DFT results

When the Rh(Zr) defect in HfO4Zr [Cmmm, orthorhombic] is calculated with HSE (remark: a further charge may be stable), the lowest stable net charge is -5 e.
We ran BEEF-vdW on rescaled rev-vdW-DF2 geometries on the silicon atom adsorbed on the Al/Ru termination of RuAl(110) (Si at its most stable site, 1.3 atoms/nm²) (remark: the same calculation in rev-vdW-DF2 missed its lab check on pure metals) and found that its Si adsorption energy relative to bulk Si, negative when exothermic is -0.98 eV.
We ran GGA-PBEsol on Ge randomly substituted for Ir in cubic Ir [Fm-3m, cubic] (defect-to-lattice-site ratio 12.0:100) and found that its shortest Ge–Ge distance is 2.76 Å, its shortest Ge–Ir distance is 2.49 Å and its shortest Ir–Ir distance is 2.60 Å.
When oxygen interstitial near the interface between orthorhombic Hf0.5Zr0.5O2(100) and amorphous Al2O3 (z = 2.4 Å into a-Al2O3 (z = 0 at interface 1), nearest bonded atoms 4 Al at q = 0 and 3 Al at q = -2) is calculated with TASK (remark: one site in one model; shallow levels aren't counted), the favoured charge state with the Fermi level at the valence band edge of orthorhombic Hf0.5Zr0.5O2 is 0.00 e and the stable charge state with the Fermi level at the CBM of orthorhombic Hf0.5Zr0.5O2 is -2 e.